Simulation summary

With rev-vdW-DF2 on r2SCAN+rVV10 geometries, we obtain for one Kr atom in LaAlO3 (amorphous) (at one cell's bottleneck, in a ring of 2 Al, 2 La and 4 O atoms, centred 2.11 Å from the nearest atom of the undisturbed glass, closest contact Kr to O 2.54 Å) (remark: not checked against measurements; a learned potential made the glass; bonds of the glass change; a lower path may be missing; the energy may include a settling of the glass) an E_TS − E_min for diffusion (TS: highest point of the easiest path through the glass, min: lowest-energy site) of 2.82 eV. Calculations on the dissociation of adsorbed Ni(CH2CHCH2)(CH2CHCH) into adsorbed Ni(CH2CHCH2) and CH2CHCH on the Al-terminated NiAl(100) surface with harmonic transition-state theory on rev-vdW-DF2 (remark: this method missed its lab check on barriers) yield a decadic logarithm of the forward rate coefficient in s⁻¹ at 200 °C of 6.7, a decadic logarithm of the forward rate coefficient in s⁻¹ at 300 °C of 7.9, a decadic logarithm of the forward rate coefficient in s⁻¹ at 400 °C of 8.7 and a log10 of the reverse rate coefficient in s⁻¹ per surface site at 300 °C, for unit coverages of the reacting species of 4.4. Calculations on substitutional Ti on the Mg site paired with substitutional B on the Mg site in magnesium oxide (MgO) (charge +2, spin 1/2, about C1 symmetry, nucleus: B with 3 O at 1.40 Å and 3 Mg at 2.43 Å, part of the defect, 3.67 Å from the atom with the most spin) with HSE06 yield a nuclear quadrupole coupling constant of ¹¹B of 3.53 MHz, a nuclear quadrupole coupling asymmetry η of 0.01 and a spin density integrated over the atom's Voronoi cell of 0.000 electrons. With r2SCAN, we obtain for a Ga atom (bonded to 4 O; 3.21 Å from the defect) at an O vacancy holding two H (charge 0; as two H on metals; the missing O was bonded to 1 Ga and 3 Zn; nearest metals Zn at 2.0 Å, Ga at 2.2 Å, Zn at 2.3 Å, Zn at 2.3 Å and Ga at 3.3 Å) in a-Ga-Zn-O (cation ratio Ga:Zn = 1:2) (remark: such values missed their lab check; a learned potential made the glass) a ⁷¹Ga quadrupolar coupling constant C_Q of -3.0 MHz and an asymmetry parameter of the nuclear quadrupole interaction of 0.60. Calculations on the reaction Ga-O-H* + ZnEt2 → Ga-O-ZnEt* + C2H6 (next cycle's ligand exchange; following O-H* + GaMe3 → O-GaMe2* + CH4 and then O-GaMe2* + H2O → O-GaMe(OH)* + CH4 and then O-GaMe(OH)* + H2O → O-Ga(OH)2* + CH4; the grafted Ga is bonded to one O and one OH of the surface) on OH-terminated α-cristobalite SiO2(101) with 4.9 OH nm⁻² as single silanols (1.63 nm² cell) with r2SCAN+rVV10 (remark: not checked against measurements; the starting surface has a lower form) yield an adsorption energy E_ads of the reactant (negative = exothermic) of -0.81 eV, a final-state energy with the by-product desorbed, referenced to the isolated reactants of -1.32 eV, an energy of reaction with all products still adsorbed, relative to the isolated reactants of -1.64 eV and a gaseous product desorption energy of 0.32 eV. Calculations on a H interstitial defect paired with substitutional C on the O site in bixbyite indium oxide [Ia-3] (net spin 1 μB at charge 0 and 0 μB at charge -1) with DD-r2SCAN (remark: one charge is never the lowest (negative U); the carrier changes its orbital on the way; the host also self-traps holes; such barriers missed their lab check, and real ones can be far lower) yield a Marcus activation energy for hole capture by the defect in charge state -1 of 0.84 eV. Calculations on an O atom (bonded to 4 In; 3.00 Å from the defect) at an O vacancy (charge +2; the missing O was bonded to 4 In; nearest metals In at 2.2 Å, In at 2.4 Å, In at 2.5 Å, In at 2.8 Å and Zn at 3.3 Å) in amorphous oxide with a metal composition of In:Ga:Zn = 3:1:1 with r2SCAN (remark: such values missed their lab check; a learned potential made the glass; includes a lasting rearrangement of the glass; the sign means little, as η is near 1) yield a C_Q(¹⁷O) of -2.58 MHz and an asymmetry parameter of the nuclear quadrupole interaction of 0.99. With HSE06, we obtain for substitutional Zn on the Al site paired with substitutional Y on the Al site in aluminum nitride (AlN) (charge +1, spin 1, about C1 symmetry, nucleus: Al with 4 N at 1.85 to 1.88 Å, 1.87 Å from the atom with the most spin) (remark: the isotropic part lacks core polarization) a ²⁷Al principal hyperfine constant A_ii (smallest in magnitude) of -11.8 MHz, an intermediate-magnitude principal component of A(²⁷Al) of -12.8 MHz and a principal ²⁷Al hyperfine coupling of largest magnitude of -13.3 MHz.